DFT results

r²SCAN+SOC gives conduction electrons in B1 ErAs (remark: The undoped crystal's own electrons and holes change the coefficient by 10 μV/K or more up to 10²⁰ per cm³ at 300 K, up to 10²¹ at 600 K and up to 10²¹ at 900 K, and the second set's often at heavier doping and lower temperature too. Those values hang on the overlap, and on giving electrons and holes the same relaxation time. r2SCAN can close a real gap. In the DFT code and without spin-orbit coupling, HSE06 gives these bands no gap) a Seebeck coefficient at 300 K (doping 1e+18 per cm³) of -7 μV/K, a Seebeck coefficient at 300 K (doping 1e+19 per cm³) of -8 μV/K, a Seebeck coefficient at 300 K (doping 1e+20 per cm³) of -9 μV/K and a Seebeck coefficient at 300 K (doping 1e+21 per cm³) of -12 μV/K.

r²SCAN+SOC predicts that holes in cubic Ag2O (remark: The undoped crystal's own electrons and holes change the coefficient by 10 μV/K or more up to 10¹⁹ per cm³ at 300 K, up to 10²⁰ at 600 K and up to 10²⁰ at 900 K, and the second set's often at heavier doping and lower temperature too. Those values, of which some even have their sign reversed, hang on the gap, and on giving electrons and holes the same relaxation time. r2SCAN usually makes a gap too narrow. HSE06 gives these bands a gap of 0.99 eV) has a Seebeck coefficient at 300 K (doping 1e+18 per cm³) of 29 μV/K, a Seebeck coefficient at 300 K (doping 1e+19 per cm³) of 228 μV/K, a Seebeck coefficient at 300 K (doping 1e+20 per cm³) of 114 μV/K and a Seebeck coefficient at 300 K (doping 1e+21 per cm³) of 72 μV/K.

HSE06+SOC gives conduction electrons in La1 O12 Sb5 in R-3m a Seebeck coefficient at 300 K (doping 1e+18 per cm³) of -663 μV/K, a Seebeck coefficient at 300 K (doping 1e+19 per cm³) of -465 μV/K, a Seebeck coefficient at 300 K (doping 1e+20 per cm³) of -271 μV/K and a Seebeck coefficient at 300 K (doping 1e+21 per cm³) of -96 μV/K.

HSE06+SOC gives holes in Ba1 O2 in Cmce (remark: The holes are so heavy that they may hop rather than move in bands, which the calculation assumes) a Seebeck coefficient at 300 K (doping 1e+18 per cm³) of 711 μV/K, a Seebeck coefficient at 300 K (doping 1e+19 per cm³) of 513 μV/K, a Seebeck coefficient at 300 K (doping 1e+20 per cm³) of 315 μV/K and a Seebeck coefficient at 300 K (doping 1e+21 per cm³) of 119 μV/K.

HSE06+SOC predicts that holes in In2WO6 in P42/mnm has a Seebeck coefficient at 300 K (doping 1e+18 per cm³) of 579 μV/K, a Seebeck coefficient at 300 K (doping 1e+19 per cm³) of 382 μV/K, a Seebeck coefficient at 300 K (doping 1e+20 per cm³) of 194 μV/K and a Seebeck coefficient at 300 K (doping 1e+21 per cm³) of 61 μV/K.

r²SCAN+SOC gives conduction electrons in Mg3 O6 W1 in P21/c a Seebeck coefficient at 300 K (doping 1e+18 per cm³) of -634 μV/K, a Seebeck coefficient at 300 K (doping 1e+19 per cm³) of -436 μV/K, a Seebeck coefficient at 300 K (doping 1e+20 per cm³) of -248 μV/K and a Seebeck coefficient at 300 K (doping 1e+21 per cm³) of -102 μV/K.

r²SCAN+SOC predicts that conduction electrons in Fe1 H6 Sr2 in Fm-3m has a Seebeck coefficient at 300 K (doping 1e+18 per cm³) of -624 μV/K, a Seebeck coefficient at 300 K (doping 1e+19 per cm³) of -426 μV/K, a Seebeck coefficient at 300 K (doping 1e+20 per cm³) of -234 μV/K and a Seebeck coefficient at 300 K (doping 1e+21 per cm³) of -84 μV/K.

r²SCAN+SOC predicts that holes in Zn2GeSiN4 in I-4 has a Seebeck coefficient at 300 K (doping 1e+18 per cm³) of 742 μV/K, a Seebeck coefficient at 300 K (doping 1e+19 per cm³) of 544 μV/K, a Seebeck coefficient at 300 K (doping 1e+20 per cm³) of 351 μV/K and a Seebeck coefficient at 300 K (doping 1e+21 per cm³) of 179 μV/K.